Simulation summary

Task: estimate the r2SCAN+rVV10 result for polar orthorhombic (Pca21) Hf0.5Zr0.5O2 with Si on 3.12% of the cation sites and Ce on 3.12% of the cation sites (stress-free, one quasi-random Hf15Zr15SiCeO64 cell).
Answer: volume per cation site 33.54 Å³ and mean polar displacement of the anions from their fluorite sites 0.272 Å